At the PBE+U level, sodium chromium gold oxide (Na4CrAuO5) [Cmcm, No. 63] shows a magnetic moment of 0.3 μB per atom.

At the GGA-PBE level, chromium iron antimonide (CrFeSb2) [P-3m1, No. 164] shows a magnetic moment of 0.6 μB per atom.

According to GGA-PBEsol, europium manganese cobalt arsenide (EuMnCoAs2) [I-4m2, No. 119] (uniaxial [110] strain of -2.4%) has a magnetic moment of 1.4 μB per atom.

At the GGA-PBEsol level, lanthanum iron titanium oxide (LaFeTi2O6) [I-42m, No. 121] (lattice parameters set to LaFeSc2O6 values) shows a magnetic moment of 0.3 μB per atom.

According to GGA-PBE, Ni [Fm-3m] has a magnetic moment of 0.6 μB per atom. Experiment gives it a saturation moment per atom of 0.604 μB (fcc).

According to GGA-PBE, MnGe3S2Se2 [Imm2, No. 44] (biaxially strained by +3% in the (001) plane) has a magnetic moment of 0.6 μB per atom.

At the LDA level, H4FeNiO4 [P2/m] shows a magnetic moment of 0.6 μB per atom.

At the LDA level, TiCo [Pm-3m] (-4.5% biaxial strain in the (001) plane, other dimensions held) (remark: not the ground state; doubtful) shows a magnetic moment of 0.0 μB per atom.

At the r²SCAN level, Cu3Sr2O4Cl2 [I4/mmm, No. 139] (lattice parameters set to Sr2Cu3O4Br2 values) (remark: doubtful) shows a magnetic moment of 0.1 μB per atom.

According to r²SCAN, Ni2AsO5 [I41/amd, No. 141] has a magnetic moment of 0.4 μB per atom.

At the GGA-PBEsol level, AsNiO3 [R-3c] (remark: not the ground state) shows a magnetic moment of 0.2 μB per atom.

According to optB88-vdW, LiLaRu2O6 [P4/mmm] has a magnetic moment of 0.1 μB per atom.

According to GGA-PBE, ScNi4Ga8 [I4/mmm] has a magnetic moment of 0.0 μB per atom.

At the HSE06 level, niobium chromium nitride (NbCrN2) [P4/mmm, No. 123] (uniaxial [100] strain of +3%) shows a magnetic moment of 0.6 μB per atom.

According to MS2, barium niobium manganese arsenide (BaNbMnAs2) [I-4m2, No. 119] has a magnetic moment of 0.4 μB per atom.

At the PBE+U level, CaCo3Sn4O12 [Im-3] shows a magnetic moment of 0.1 μB per atom.

At the GGA-PBEsol level, the Co-Pt-Ni compound CoPtNi [P3m1, No. 156] (+1.5% uniaxial deformation along [11-20], cell otherwise fixed) shows a magnetic moment of 0.9 μB per atom.

At the GGA-PBEsol level, cubic perovskite VSrO3 (spins antiparallel between neighbouring (110) planes) (remark: doubtful) shows a magnetic moment of 0.0 μB per atom.

According to r²SCAN, lutetium manganese oxide (Lu3MnO6) [Cmc21, No. 36] has a magnetic moment of 0.0 μB per atom.

According to PW91, MnFePd3Ni3 [Amm2] has a magnetic moment of 1.2 μB per atom.

At the RPBE level, CoPd [P3m1] shows a magnetic moment of 1.1 μB per atom. In the lab, CoPd (Fm-3m) shows a saturation moment per atom of 1.16 μB (extrapolated to 0 K and infinite field, magnetic induction).

According to GGA-PBE, nickel oxide (NiO) [Fm-3m, No. 225] (biaxially strained by +2.4% in the (001) plane) (remark: not the ground state; doubtful) has a magnetic moment of 0.0 μB per atom.

According to LDA, Mn2AlB2 MAB phase [Cmmm] has a magnetic moment of 0.1 μB per atom.

At the PBE+U level, Pb2Mn4O9F2 [C2/m, No. 12] shows a magnetic moment of 0.7 μB per atom.

According to r²SCAN, titanium vanadium tin sulfide (TiVSn2S8) [C2/m, No. 12] has a magnetic moment of 0.1 μB per atom.

According to GGA-PBEsol, Bi2RuFeO6 [R3] (+2% biaxial strain in the (0001) plane, other dimensions held) has a magnetic moment of 0.4 μB per atom.

According to GGA-PBEsol, the Fe-Mn-Pt-Ni compound Fe2MnPtNi4 [Pmm2, No. 25] (remark: not the ground state) has a magnetic moment of 1.4 μB per atom.

According to r²SCAN, ZnMn6GeC2 [P4/mmm, No. 123] (uniaxial [001] strain of +1%) has a magnetic moment of 1.3 μB per atom.

According to AM05, copper nickel chloride (CuNiCl4) [Cmmm, No. 65] (remark: doubtful: it relaxed to a cell whose proportions differ from the given one's by over 8%) has a magnetic moment of 0.2 μB per atom.

According to GGA-PBEsol, WVN2 [P4/mmm] (remark: doubtful) has a magnetic moment of 0.1 μB per atom.

According to r²SCAN, vanadium germanide (VGe3) [Pm-3n, No. 223] has a magnetic moment of 0.5 μB per atom.

According to LAK, magnesium zinc cobalt fluoride (MgZnCo2F10) [C2, No. 5] has a magnetic moment of 0.6 μB per atom.